We ran DFT (LDA) on Sc6AlGaO (space group F-43m, cubic) and found that its average DOS within approximately ±0.4 eV of the Fermi level is 0.931 states/eV per atom, its VRH shear modulus G is 50.92 GPa, its polycrystalline Young's modulus (Hill) is 128.1 GPa, its highest Γ-point phonon frequency of the simulation cell is 493.8 1/cm, its polycrystalline Poisson's ratio ν (Hill average) is 0.258 and its polycrystalline longitudinal elastic wave velocity v_l is 6.247 km/s. When a neutral La interstitial in LaPdBi2 (space group C2/m) (32-atom cell) is calculated with DFT (r2SCAN), the average DOS within approximately ±0.4 eV of the Fermi level is 0.478 states/eV per atom. We ran MS1 on Ba8Pt5 (space group Amm2, orthorhombic) and found that its average DOS within approximately ±0.4 eV of the Fermi level is 0.603 states/eV per atom. We ran OFR2 on A15 Ti3Pt and found that its average DOS within approximately ±0.4 eV of the Fermi level is 1.231 states/eV per atom.